First-principles data

r2SCAN+SOC gives the (10-10) facet of intermetallic ScPd6Sn2 in No. 189 (19.4 Å thick film) (remark: doubtful: it includes the strain energy of another functional's geometry) a surface energy γ of 1.22 J/m2.